Calculated properties

Crystal	System	Method	Remark	Result
O2 adsorbed on TiN(111) terminated by a complete O layer on the sites of the next N layer	coverage 1.08 per nm², reacted: split into 2 × O (on Ti), 1 O-O bond opened	rev-vdW-DF2	not checked against measurements; an idealized termination; other products may be lower	reactive adsorption energy from the gas (negative if exothermic) -4.09 eV
zero-bias MIM junction of FE Hf0.5Zr0.5O2(111) (Pca2_1) with Ru(0001) on both sides	6 cation planes thick, ordered alloy, hcp Ru strained to fit the film, abrupt single-domain model, polarization counted from cubic fluorite, with 1/2 O added and 1/2 H added for each outermost cation at its top interface	TASK on r2SCAN+rVV10 geometries	not checked against measurements	difference between the polarities in the two interfaces' mean electron barrier (polarized up minus down) 0.11 eV
amorphous Si3N4 with 4.3 NH2 and 4.3 NH per nm²	(cyclopentadienyl)tris(dimethylamido)zirconium adsorbed, 1.16 nm² cell, gas at 10 Pa	transition-state theory on optB88-vdW//r2SCAN+rVV10	not checked against measurements; one patch of a glass that a learned potential made; the slab has a lower form	log10 of the equilibrium fractional coverage by the intact molecule, ignoring reactions (250 °C) -3.5
SiH3 adlayer on Si-terminated TaSi2(10-12)	1.53 nm² surface supercell	r2SCAN+rVV10//rev-vdW-DF2	not checked against measurements; at best metastable in rev-vdW-DF2	mean formation energy per adsorbate (6.5 per nm², against SiH4(g) and H2(g)) -0.73 eV